{"compound": "Nb₄RhPt₃", "space_group": "P4/mmm", "system": "(110)-oriented surface, film thickness 5.9 Å", "method": "HSE", "density of states N(E) averaged over approximately EF ± 0.2 eV [states/eV per atom]": 0.607}
{"compound": "BeTlSbCl6", "space_group": "P3", "system": "sheet, 1 layer", "method": "EV93", "remark": "doubtful", "ionization potential [eV]": 4.4}
{"compound": "In₅GaP₃As₃", "space_group": "Pm", "system": "substitutional Mg impurity at the In site (Mg(In)) (site 2 of 5), 1 out of 10", "method": "BLYP", "remark": "doubtful", "total magnetization of the cell [μB]": 0.300, "largest atomic spin magnetic moment [μB]": 0.031}
{"compound": "ReI₃", "space_group": "P2₁/m", "system": "substitutional S impurity at the I site (S(I)) (site 3 of 6), 1 out of 18", "method": "PET-MAD-S 1.6 (machine-learned potential)", "remark": "doubtful: it includes the strain energy of another functional's geometry", "ΔE_sub [eV]": 0.4}
{"compound": "YbBr₂", "space_group": "Pnnm", "system": "(110)-oriented surface, film thickness 9.3 Å", "method": "GGA-PBEsol", "remark": "doubtful: two programs disagree under PBEsol; 4f levels left out", "ionization potential [eV]": 7.3}
{"compound": "Rh₇Ni", "space_group": "Fm3̄m", "system": "neutral Rh-site vacancy (V(Rh)) (next to 2 Ni and 10 Rh), cell size N_atoms = 32", "method": "r²SCAN", "average outward displacement of the defect's nearest neighbors [angstrom]": -0.017, "max. displacement of host atoms [angstrom]": 0.019}
{"compound": "ScAlGe", "space_group": "I4/mmm", "method": "HSE", "remark": "doubtful: it includes the strain energy of another functional's geometry", "heat of formation [eV atom⁻¹]": -0.6}
{"compound": "Ru2PtAl3", "space_group": "Cmmm", "system": "neutral Ru vacancy, 24-atom cell, from the pure elements", "method": "r2SCAN+SOC", "remark": "doubtful: it includes the strain energy of another functional's geometry", "defect formation energy [eV]": 2.2}
{"compound": "Cs2MgI4", "space_group": "I4/mmm", "system": "neutral Mg vacancy, 35-atom cell, from the pure elements", "method": "GGA-PBEsol", "defect formation energy [eV]": 4.6}
{"compound": "MgZn₃In₄As₄Se₄", "space_group": "R3m", "method": "HSE", "mass density [g/cc]": 5.090, "mean nearest-neighbor separation [angstrom]": 2.527, "unit cell dimension a [angstrom]": 8.443, "c lattice constant [angstrom]": 20.53, "mean bond length at the Zn site for 4-fold coordination [angstrom]": 2.532, "mean bond length at the Mg site for 4-fold coordination [angstrom]": 2.599}
{"compound": "Ti₂MoAu", "space_group": "P4/mmm", "system": "(110)-oriented surface, film thickness 6.8 Å", "method": "HSE", "density of states N(E) averaged over approximately EF ± 0.2 eV [states/eV per atom]": 0.507}
{"compound": "NiAuSn6", "space_group": "C2/m", "system": "(100) surface, 9.4 Å film", "method": "DFT-LDA", "surface energy σ [J/m^2]": 0.8}
{"compound": "ZrTiCu", "space_group": "I4mm", "method": "HSE", "density of states N(E) averaged over approximately EF ± 0.2 eV [states/eV per atom]": 0.443, "mean Fermi speed [10⁵ m/s]": 3.955}
{"compound": "PtPd₈", "space_group": "I4/mmm", "system": "neutral interstitial B atom (Bᵢ), 27-atom supercell, Pd-rich conditions", "method": "MACE-MPA-0 (machine-learned potential)", "defect formation energy [eV]": -0.9}
{"compound": "ordered Cd₀.₅Hg₀.₅Te", "space_group": "P3₁21", "system": "substitutional In impurity at the Hg site (In(Hg)), 1 out of 9", "method": "r2SCAN+D3(BJ)", "calculated largest Eg near the Fermi energy [eV]": 0.551, "calculated ε(lowest unoccupied) − ε(highest occupied) [eV]": 0.000}
{"compound": "Sc₅Rh₄Sn", "space_group": "P4/mmm", "system": "neutral Rh antisite on the Sc site (Rh(Sc)) (site 3 of 3), cell size N_atoms = 40", "method": "r²SCAN", "average outward displacement of the defect's nearest neighbors [angstrom]": -0.017, "max. displacement of host atoms [angstrom]": 0.156}
{"compound": "MgHf₄N₅", "system": "thin (001)-oriented layer, around 9 Å thick, {100} surface in the parent cubic setting, substitutional Cd on the outermost Mg sites", "method": "r²SCAN", "WF [eV]": 3.8}
{"compound": "CoNi₂Cu₂Al₅", "space_group": "P4mm", "system": "substitutional In impurity at the Al site (In(Al)) (next to 6 Al, 4 Co and 4 Cu), 1 out of 20", "method": "MACE-MPA-0 (machine-learned potential)", "ΔE_sub [eV]": 1.6}
{"compound": "TaTi₂SiC₄", "space_group": "P3m1", "system": "(112̄0)-oriented surface, film thickness 6.5 Å", "method": "r²SCAN", "density of states N(E) averaged over approximately EF ± 0.2 eV [states/eV per atom]": 0.264}
{"compound": "MgRh₂Al", "space_group": "P4/mmm", "system": "(110)-oriented surface, film thickness 6.4 Å", "method": "PET-OMAD-S (machine-learned potential)", "surface energy σ [J/m^2]": 2.0}
{"compound": "Ge2Bi2Se5", "space_group": "Cm", "system": "(010) surface, 5.7 Å film", "method": "r²SCAN", "electron affinity χ [eV]": 3.4}
{"compound": "Ag₂Zn₂InGaS₆", "space_group": "P1", "method": "HSE", "E_onset (α = 10 μm⁻¹) [eV]": 3.592, "589 nm reflectivity [%]": 19.40, "refractive index n (λ = 589 nm)": 2.570, "extinction coefficient at 589 nm": 0.102, "refractive index n (λ = 193 nm)": 2.560, "extinction coefficient at 193 nm": 1.320}
{"compound": "beta-BeO", "system": "substitutional Rh impurity at the Be site (Rh(Be)), 1 out of 16", "method": "WC", "total magnetization of the cell [μB]": 3, "largest atomic spin magnetic moment [μB]": 2.054}
{"compound": "K₂PdNiH₆", "space_group": "P3̄m1", "system": "(112̄0)-oriented surface, film thickness 5.6 Å", "method": "PET-OMat-S (machine-learned potential)", "surface energy σ [J/m^2]": 0.3}